| formula | symmetry | theory | conduction-band effective mass [m0] |
|---|---|---|---|
| AgZn2AlO4 | I-42m | r2SCAN | 0.27 |